We ran r2SCAN + Kubo-Greenwood on PBEsol geometries on randomly placed Ni vacancies in NiSi [Pnma] (12.0 defects per 100 lattice sites, i.e. 24% of the Ni sublattice, static lattice, directionally averaged) (remark: not checked against measurements; a cell changed shape, which a film might not allow) and found that its ρ_res is 98.7 micro-ohm cm and its residual resistivity per unit defect concentration is 8.2 μΩ cm per % of sites.
We ran LDA + Kubo-Greenwood on PBEsol geometries on randomly placed interstitial H atoms in RuAl [Pm-3m] (concentration of 11.8 per 100 host sites, no thermal vibrations, isotropic average) (remark: not checked against measurements) and found that its ρ_res is 8.4 micro-ohm cm and its residual resistivity per unit defect concentration is 0.71 μΩ cm per % of sites.
We ran r2SCAN + Kubo-Greenwood on PBEsol geometries on randomly placed Al vacancies in Mo3Al [Pm-3n] (12.0 defects per 100 lattice sites, i.e. 48% of the Al sublattice, static lattice, directionally averaged) (remark: not checked against measurements) and found that its ρ_res is 92.8 micro-ohm cm and its residual resistivity per unit defect concentration is 7.7 μΩ cm per % of sites.
When randomly placed interstitial C atoms in Al3Sc [Pm-3m] (concentration of 12.0 per 100 host sites, no thermal vibrations, isotropic average) is calculated with LDA + Kubo-Greenwood on PBEsol geometries (remark: not checked against measurements), the ρ_res is 104 micro-ohm cm and the residual resistivity per unit defect concentration is 8.7 μΩ cm per % of sites.
When randomly placed V vacancies in V3Si [Pm-3n] (6.2 defects per 100 lattice sites, i.e. 8% of the V sublattice, static lattice, directionally averaged) is calculated with LDA + Kubo-Greenwood on PBEsol geometries (remark: not checked against measurements), the ρ_res is 104 micro-ohm cm and the residual resistivity per unit defect concentration is 17 μΩ cm per % of sites.
We ran PBEsol + Kubo-Greenwood on randomly placed Mo vacancies in Mo2N [I4_1/amd] (6.2 defects per 100 lattice sites, i.e. 9% of the Mo sublattice, static lattice, directionally averaged) (remark: not checked against measurements; the perfect host distorts too; even the perfect host changes shape in PBEsol, so it may not keep this structure) and found that its ρ_res is 139 micro-ohm cm and its residual resistivity per unit defect concentration is 22 μΩ cm per % of sites.
When randomly placed interstitial O atoms in NiSi2 [Fm-3m] (2.9 per 100 lattice sites, atoms at rest, averaged over directions) is calculated with LDA + Kubo-Greenwood on PBEsol geometries (remark: not checked against measurements), the ρ_res is 57.8 micro-ohm cm and the residual resistivity per unit defect concentration is 20 μΩ cm per % of sites.
When amorphous Ta30Al45C25 (melt-quenched, atoms at rest) is calculated with r2SCAN + Kubo-Greenwood on PBEsol geometries (remark: this method missed its lab check on glasses; some light atoms bonded to each other; a learned potential made the glass), the residual dc resistivity is 187 micro-ohm cm.
When randomly placed Al atoms on Ir sites in Ir [Fm-3m] (concentration of 12.0 per 100 host sites, no thermal vibrations, isotropic average) is calculated with PBEsol + Kubo-Greenwood (remark: not checked against measurements; spin-orbit coupling, which is left out, would probably raise it), the ρ_res is 51.1 micro-ohm cm and the residual resistivity per unit defect concentration is 4.3 μΩ cm per % of sites.
When antisite disorder in Al2Lu [Fd-3m] (long-range order parameter 0.76, where 1 is ordered and 0 random, atoms at rest, averaged over directions) is calculated with PBEsol + Kubo-Greenwood (remark: not checked against measurements), the ρ_res is 115 micro-ohm cm.
When randomly placed interstitial C atoms in CuAl2 [I4/mcm] (concentration of 11.9 per 100 host sites, no thermal vibrations, isotropic average) is calculated with r2SCAN + Kubo-Greenwood on PBEsol geometries (remark: not checked against measurements), the ρ_res is 109 micro-ohm cm and the residual resistivity per unit defect concentration is 9.2 μΩ cm per % of sites.
When randomly placed Si atoms on W sites in W2N [I41/amd] (3.1 per 100 lattice sites, or 5% of the W sites, atoms at rest, averaged over directions) is calculated with LDA + Kubo-Greenwood on PBEsol geometries (remark: not checked against measurements; many defects may have changed form on relaxing), the ρ_res is 74.1 micro-ohm cm and the residual resistivity per unit defect concentration is 24 μΩ cm per % of sites.
We ran r2SCAN + Kubo-Greenwood on PBEsol geometries on antisite disorder in IrAl [Pm-3m] (long-range order parameter 0.51, where 1 is ordered and 0 random, atoms at rest, averaged over directions) (remark: not checked against measurements; spin-orbit coupling, which is left out, would probably raise it; the lattice partly rebuilt itself on relaxing; a cell changed shape, which a film might not allow; not fully relaxed) and found that its ρ_res is 221 micro-ohm cm.
We ran r2SCAN + Kubo-Greenwood on PBEsol geometries on randomly placed Si atoms on Sc sites in ScSi [Cmcm] (6.2 defects per 100 lattice sites, i.e. 12% of the Sc sublattice, static lattice, directionally averaged) (remark: not checked against measurements; many defects may have changed form on relaxing) and found that its ρ_res is 102 micro-ohm cm and its residual resistivity per unit defect concentration is 16 μΩ cm per % of sites.
We ran r2SCAN + Kubo-Greenwood on PBEsol geometries on randomly placed Si atoms on Ta sites in TaN [P-6m2] (11.8 defects per 100 lattice sites, i.e. 24% of the Ta sublattice, static lattice, directionally averaged) (remark: not checked against measurements; over 15% unsure, as the sampled cells differ; unreliable and perhaps mostly an artifact, as the method gives even the perfect crystal a sizable resistivity; the host has few or slow carriers, so it may be off severalfold; many defects may have changed form on relaxing) and found that its ρ_res is 606 micro-ohm cm and its residual resistivity per unit defect concentration is 52 μΩ cm per % of sites.
When Ru65O35 with an amorphous structure (static configuration from a melt quench) is calculated with LDA + Kubo-Greenwood on PBEsol geometries (remark: the same calculation in r2SCAN missed its lab check on glasses; not fully relaxed; a learned potential made the glass), the residual dc resistivity is 160 micro-ohm cm.
When randomly placed O atoms on C sites in WC [P-6m2] (11.8 defects per 100 lattice sites, i.e. 24% of the C sublattice, static lattice, directionally averaged) is calculated with LDA + Kubo-Greenwood on PBEsol geometries (remark: not checked against measurements), the ρ_res is 68.9 micro-ohm cm and the residual resistivity per unit defect concentration is 5.9 μΩ cm per % of sites.
We ran LDA + Kubo-Greenwood on PBEsol geometries on randomly placed interstitial O atoms in NbSi2 [P6_222] (concentration of 5.8 per 100 host sites, no thermal vibrations, isotropic average) (remark: not checked against measurements) and found that its ρ_res is 201 micro-ohm cm and its residual resistivity per unit defect concentration is 35 μΩ cm per % of sites.
When randomly placed Al atoms on Ir sites in Al3Ir [P6_3/mmc] (6.2 defects per 100 lattice sites, i.e. 25% of the Ir sublattice, static lattice, directionally averaged) is calculated with r2SCAN + Kubo-Greenwood on PBEsol geometries (remark: not checked against measurements; over 15% unsure, as the sampled cells differ; the perfect host distorts too; the lattice partly rebuilt itself on relaxing; a cell changed shape, which a film might not allow), the ρ_res is 134 micro-ohm cm and the residual resistivity per unit defect concentration is 21 μΩ cm per % of sites.
We ran r2SCAN + Kubo-Greenwood on PBEsol geometries on randomly placed Cl atoms on C sites in TiC [Fm-3m] (2.9 defects per 100 lattice sites, i.e. 6% of the C sublattice, static lattice, directionally averaged) (remark: not checked against measurements; the extrapolation to zero broadening is over 20% unsure) and found that its ρ_res is 58.2 micro-ohm cm and its residual resistivity per unit defect concentration is 20 μΩ cm per % of sites.
When Cu20Al80 with an amorphous structure (static configuration from a melt quench) is calculated with r2SCAN + Kubo-Greenwood on PBEsol geometries (remark: this method missed its lab check on glasses; a learned potential made the glass), the residual dc resistivity is 27.5 micro-ohm cm.
We ran LDA + Kubo-Greenwood on PBEsol geometries on randomly placed Al vacancies in OsAl [Pm-3m] (6.1 defects per 100 lattice sites, i.e. 12% of the Al sublattice, static lattice, directionally averaged) (remark: not checked against measurements; spin-orbit coupling, which is left out, would probably raise it) and found that its ρ_res is 41.8 micro-ohm cm and its residual resistivity per unit defect concentration is 6.8 μΩ cm per % of sites.
When randomly placed Ir vacancies in IrSi [Pnma] (3.0 defects per 100 lattice sites, i.e. 6% of the Ir sublattice, static lattice, directionally averaged) is calculated with PBEsol + Kubo-Greenwood (remark: not checked against measurements; part may come from the host's own distortion), the ρ_res is 126 micro-ohm cm and the residual resistivity per unit defect concentration is 42 μΩ cm per % of sites.
We ran PBEsol + Kubo-Greenwood on antisite disorder in MoSi2 [I4/mmm] (S_LRO = 0.90, versus 1 for the ordered crystal and 0 for random site occupancy, static ions, orientational average) (remark: not checked against measurements; the true value may be far higher, owing to localization; the host has few or slow carriers, so it may be off severalfold; run without spin, though such a defect may be magnetic) and found that its ρ_res is 427 micro-ohm cm.